Computed values

- an extra Sn atom in hydrogenated amorphous silicon carbide (SiC:H) with 42% H, charge 0, mean over cells: DFT (r2SCAN) (remark: the glass is a bond-switching model) total spin magnetic moment at the initial NEB endpoint 0.0 μB, NN distance of Sn (initial state, IS, of the migration path) 1.88 Å, lattice strain energy of the amorphous network before the migration jump 4.29 eV
- W (Im-3m), Ar trapped at a vacancy: DFT (r2SCAN) (remark: not checked against measurements; the small cell strains the interstitial, raising its energy) log₁₀ c_v for 50% Ar trapping at 100 °C (c_v in vacancies per host atom) -121.5, log₁₀ c_v for 50% Ar trapping at 400 °C (c_v in vacancies per host atom) -67.6, log₁₀ c_v for 50% Ar trapping at 800 °C (c_v in vacancies per host atom) -42.6
- diffusion of the interstitial H in bulk C11b MoSi2: RPBE (remark: not checked against measurements) migration energy 0.36 eV
- SiO2 (amorphous, Si-CH3 coverage 4.1 nm⁻²), C atom (in a molecule with no bond to the surface; bonded to H, 2 C and Hf; one of 8 alike) of intact adsorbed Hf(MeCp)2Me(OMe), adsorbate coverage of 0.69 per nm²: HSE06 ΔSCF on r2SCAN+rVV10 geometries (remark: not checked against measurements; one small patch, and a learned potential made the glass) core-level C 1s binding-energy shift (relative to C bonded to H, 2 C and Hf in gaseous Hf(MeCp)2Me(OMe), a mean over 8 such atoms) -0.82 eV
- cobalt disilicide (Fm-3m), antisite disorder, S = 0.89, where S = 1 is full order and S = 0 a random alloy, magnetic moments started ferromagnetic: r2SCAN on PBEsol geometries (remark: this functional tends to overestimate metals' moments) site-averaged absolute magnetic moment 0.06 μB, highest absolute value of the atom-resolved magnetic moments m_i 1.81 μB
- gas-phase ion-pair formation e⁻ + GaMe2(iPr-amd) → GaMe(iPr-amd)⁺ + CH3⁻ + e⁻, iPr-amd: N,N'-diisopropylacetamidinato: ωB97M-V//ωB97X-D3(BJ) (remark: not checked against measurements) E_th (thermochemical, 0 K) 8.27 eV
- diamond cubic Si (Fd-3m), Ag on Si's site, charge +1, spin 1, about Cs symmetry, nucleus: Si with 3 Si at 2.33 to 2.35 Å and 1 Ag at 2.49 Å, with the most spin: PBEsol on HSE06 geometries (remark: the ground state is unsure; the isotropic part lacks core polarization) ²⁹Si isotropic hyperfine coupling constant -39.5 MHz, anisotropic HF interaction constant b for ²⁹Si (defined by A∥ = a + 2b) -14.9 MHz
- reaction Rh(acac)(cod)* → Rh(acac)* + cod* on Rh(111) precovered with 5.1 O per nm², 1.57 nm² cell, acac: acetylacetonate, cod: 1,5-cyclooctadiene: optB88-vdW//rev-vdW-DF2 (remark: the same calculation in rev-vdW-DF2 missed its lab check on clean surfaces' barriers; the barrier may be far too high, as the path may not begin at the reactant's lowest pose; the clean surface's value is doubtful; only an estimate, as no saddle converged; it binds differently on the clean surface) transition-state energy relative to that on the clean surface, both referenced to the gas phase 1.01 eV
- extra rhodium atom in amorphous SiOₓ where x = 1.75, q = +2 e, Fermi level in mid-gap, arithmetic mean over the global-minimum sites of the cells: DD-PBE0 on r2SCAN geometries (remark: not checked against measurements; the glass is a bond-switching model) solution energy relative to an isolated Rh atom 1.05 eV
- monoclinic zirconium dioxide (P21/c), Ag_Zr, total magnetic moment 1 μB for q = -2 and 0 μB for q = -3: hybrid DFT (HSE06) (remark: such energies were too low in their lab check) vertical photoluminescence energy for electron capture at charge -2 1.26 eV, vertical electron photoionization energy of the defect in charge state -3 3.63 eV
- SiF2I(ads) → SiF2(ads) + I(ads) on Si-terminated Mo5Si3(110): RPBE//rev-vdW-DF2 forward barrier E_a,fwd, referenced to the adsorbed reactant 0.27 eV
- amorphous InGaZnO4 with 6.9 OH per nm², reaction O-ZnCl* + H2O → O-Zn(OH)* + HCl (co-reactant's ligand exchange; following O-H* + ZnCl2 → O-ZnCl* + HCl; the grafted Zn is bonded to one O and one OH of the surface), 1.16 nm² cell: rev-vdW-DF2//r2SCAN+rVV10 (remark: r2SCAN+rVV10 missed its lab check on barriers; a lower path may exist; no saddle was found; one patch of a glass that a learned potential made) barrier height ΔE‡ referenced to the adsorbed reactant state 2.36 eV
- molybdenum disulphide, recoiling S atom, 2H stacking, CN = 3 (Mo), 150-atom cell, 0 K, cell parameters from r2SCAN+rVV10, launched about 3° from a bond line, towards the bonded atom, 3° off the nearest bond, 47° to c, miss distance 0.1 Å from the Mo atom 2.4 Å in front, one MD trajectory, 24.8 eV PKA: r2SCAN molecular dynamics excess potential energy over the defect-free crystal at t = 444.8 fs 14.27 eV, excess potential energy over the defect-free crystal at t = 661.67 fs 12.33 eV
- F- and NH-terminated amorphous Si3N4 (4.3 and 4.3 per nm², respectively), surface Si atom (bonded to 4 N, and to N of the adsorbate; 1.5 Å below the adsorbate-free surface's top heavy atom) beside intact adsorbed HNMe2, adsorbate coverage of 0.86 per nm²: PBEsol ΔSCF on r2SCAN+rVV10 geometries (remark: its lab check passed, but had no case like this; one small patch, and a learned potential made the glass; the surface is metastable, as it has a lower form) Si 2p3/2 binding energy (referenced to the vacuum level of the adsorbate-free surface, calibrated to one measured line) 106.90 eV, Si 2p3/2 relative binding energy (substrate line set to zero) 0.04 eV
- bulk MnCl2 (R-3m), etch reaction MnCl2(s) + 2 CH3COOH(g) → Mn(CH3COO)2(g) + 2 HCl(g): RPBE//r2SCAN+rVV10 (remark: only r2SCAN+rVV10 has a lab check's verdict) overall reaction energy per atom removed 1.45 eV
- ZnO:Ce (P63mc, [Ce] = 1.2×10²¹ cm⁻³, 2.78% of Zn sites), neutral dopants repeated periodically, r2SCAN lattice constants of the undoped host, site symmetry m (C_s), SOC neglected: LAK on r2SCAN geometries (remark: not checked against measurements; another form is close in energy, and other methods may prefer it) Ce-projected weight of the conduction-band edge 1.7 %, CB edge exchange splitting (minority spin minus majority spin) 0.012 eV
- HF-mediated scission of the Si–O bond of Si(C6H5)(OH)2-OSiH3, a cluster model of a low-κ film or a silane monolayer, in water, microsolvated by 3 extra waters, 1 mol/L etchant, associative route: ωB97M-V/C-PCM//B3LYP-D4 (remark: this method missed its lab check; in ωB97M-V/SMD it lies below a neighboring minimum, so is no barrier from that side) ΔG‡(TS2, H transfer) measured from the separated reactants at 25 °C 43.2 kJ mol⁻¹
- amorphous Al2O3 on amorphous In3GaZn2O8, O atom (bonded to 1 H at 0.97 Å, 1 Al at 2.08 Å, 1 Zn at 2.08 Å and 1 Ga at 2.12 Å; bonded to the added H; 0.6 Å into the amorphous In3GaZn2O8 from the interface) at Ti on In's site with added H (charge +2; 1.9 Å into the amorphous In3GaZn2O8 from the interface) in a stack: HSE06 ΔSCF (remark: atoms' shifts narrowly missed their lab check; one small model of the interface) change in the same atom's O 1s binding energy on introducing the defect 2.39 eV
- Br loss from NbBr5* to give NbBr4* and Br* on the Si-terminated (10-12) facet of NbSi2 already carrying 7.8 Cl adatoms per nm², supercell area of 1.53 nm²: harmonic transition-state theory on r2SCAN+rVV10//rev-vdW-DF2 (remark: the same calculation in rev-vdW-DF2 missed its lab check on clean surfaces' barriers; the surface itself rearranges; an adsorbed state may be short-lived; the layer has a lower arrangement that the search missed; the layer rearranges into a higher form than its reference, and a lower one may exist; may be too fast, as any rise to the separated fragments isn't counted) log10 k_fwd (s⁻¹) at 200 °C 9.1, log10 k_fwd (s⁻¹) at 300 °C 9.7, log10 k_fwd (s⁻¹) at 400 °C 10.2
- unmodified silver (111), ordered monolayer of the thiol C12H23F3S (R-SH → RS* + ½ H2, R = 12,12,12-trifluorododecyl): BEEF-vdW on rev-vdW-DF2 geometries (remark: not checked against measurements; without the metal adatoms that real thiolates bind; a small difference, which magnifies errors) reaction energy per additional molecule as coverage goes from 3.47 to 3.97 nm⁻² (negative if favourable) 0.0 eV, reaction energy per additional molecule as coverage goes from 3.97 to 4.63 nm⁻² (negative if favourable) -1.3 eV
- wurtzite AlN (P63mc), Si on Al's site next to Ti on Al's site, charge 0, spin 1, about C1 symmetry, nucleus: Al with 4 N at 1.83 to 1.90 Å, 3.16 Å from the atom with the most spin: DD-PBE0 on HSE06 geometries (remark: the isotropic part lacks core polarization) ²⁷Al Fermi contact coupling A_iso 11.3 MHz, axial part b of the aluminum-27 hyperfine interaction (A∥ = A_iso + 2b) 0.84 MHz
- Cu(111) (clean surface), surface Cu atom (bonded to 9 Cu, and to N of the adsorbate; 0.1 Å above the adsorbate-free surface's top heavy atom; one of 4 alike) beside the adsorbed product of the step N2H4 → NH2* + NH2* (N2H4 dissociates at its N-N bond), adsorbate coverage of 1.14 per nm²: r2SCAN on r2SCAN+rVV10 geometries (remark: the product may have lower forms) Q_Bader of Cu (ground state) 0.20 e, final-state partial charge on Cu from Bader analysis, including the charge of the core hole 0.69 e
- a-InZnO (In:Zn = 2:1), Zn atom (bonded to 5 O; 3.31 Å from the defect) at an O vacancy holding one H (charge -1; as H on metal; the missing O was bonded to 3 In; nearest metals In at 1.7 Å, In at 2.3 Å, In at 2.5 Å, In at 3.0 Å and In at 3.0 Å): DFT (r2SCAN) (remark: such values missed their lab check; a learned potential made the glass; the structure isn't a minimum in HSE06; it may ionize in a larger cell; metals trap two of the electrons, and in HSE06 such forms are almost never as stable as charge +1) ⁶⁷Zn quadrupolar coupling constant C_Q -19.1 MHz, asymmetry parameter η of the electric field gradient tensor 0.64
- a Si dangling bond (backed by three C) near the interface of SiO2 on the polar faces of 4H-SiC, 0.8 Å into the 4H-SiC from interface 1, the Si face, (0001), of 4H-SiC against SiO2, total charge 0, reaction: Si-F + H2O → Si-OH + HF: DFT (r2SCAN) (remark: one path at one site in one model; not checked against measurements) activation energy of the forward reaction 2.65 eV, backward barrier 2.22 eV, energy of the final state relative to the initial state 0.43 eV